Computed values

With r2SCAN, we obtain for an O atom (bonded to 2 In, 1 Ga and 1 Zn; 3.13 Å from the defect) at an O vacancy (charge +2; the missing O was bonded to 2 In and 1 Ga; nearest metals Ga at 2.4 Å, In at 2.5 Å, In at 2.5 Å, Ga at 3.0 Å and Zn at 3.1 Å) in amorphous InGaZnO4 (remark: such values missed their lab check; a learned potential made the glass) a quadrupole coupling C_Q of ¹⁷O of -3.52 MHz and a field-gradient asymmetry η of 0.75.